DFT results

excess La atom in non-crystalline HfO2, net charge +3, mean of per-cell minimum-energy sites / r²SCAN (remark: this method missed its lab check; a learned potential made the glass) / d_min(La–X), X = any neighbouring atom 2.30 Å